## HfZrBi4 (P2/m)
r2SCAN+rVV10 results
number of 6p electrons per bismuth atom in filled states: 3.2
occupied Bi 6p band centre relative to EF: -2.78 eV

## Ba2PdCuAl6 (R-3m)
r2SCAN results
number of 3p electrons per aluminum atom in filled states: 2.4
occupied Al 3p band centre relative to EF: -3.00 eV

## La2Pt4Ga3P (P-4m2)
r2SCAN results
number of 5d electrons per lanthanum atom in filled states: 2.1
occupied La 5d band centre relative to EF: -2.99 eV
number of 4f electrons per lanthanum atom in filled states: 0.2
occupied La 4f band centre relative to EF: -2.21 eV
number of 5d electrons per platinum atom in filled states: 8.9
occupied Pt 5d band centre relative to EF: -3.81 eV

## chromium vanadium molybdenum oxide Cr2VMoO6 (No. 146)
r2SCAN+U results
number of 2p electrons per oxygen atom in filled states: 5.0
centroid of the occupied O 2p PDOS (E_VBM = 0): -4.62 eV